Computed values

compound, space group, system, method, remark, result
Pd5AuGe, #123, "(100) face, a half-occupied layer of Pd2Au termination above Pd3Ge", r2SCAN, -, isotropic part of the surface stress tensor (positive for tension) 1.3 N/m
beta-Ga2O3, #12, Si–Zn complex (Si_{Ga}–Zn_{Ga}), HSE06, -, association energy for Fermi level at the host's own trapped hole's level (positive if bound) -0.14 eV; association energy for Fermi energy at mid-gap (positive if bound) 0.55 eV; association energy for Fermi energy at the conduction band edge (positive if bound) 0.55 eV; association energy for neutral defects (positive if bound) 3.75 eV
ZnTe, #216, N–N complex (N_{Te}–N_{Te}), HSE06, -, association energy for Fermi energy at mid-gap (positive if bound) -0.66 eV; association energy for Fermi energy at the conduction band edge (positive if bound) -0.66 eV
Heusler Co2TiSn, -, "(111) face, a half-occupied layer of Ti termination above Co", r2SCAN, -, work function φ 3.41 eV
Sr2AlMoO6, #139, "(110) face, AlMoO4 termination above Sr2O2, from the bulk band edges", r2SCAN+U, -, EA 4.04 eV
monoclinic HfO2, #14, Si–vacancy complex (Si_{Hf}–V_{O}), r2SCAN, some electrons of Si_Hf(-2) may be the host's own, association energy for Si_{Hf}′′ + V_{O}^× ⇌ (Si_{Hf}–V_{O})′′ (positive if bound) 0.90 eV
CrMoO4F, #129, "(101) face, a half-occupied layer of Cr2O4 termination above Mo, from the bulk band edges", r2SCAN+U, -, E_vac − E_VBM 6.36 eV
MgS, F-43m, "(110) surface, ending in MgS over MgS, from the bulk band edges", r2SCAN, -, EA 2.68 eV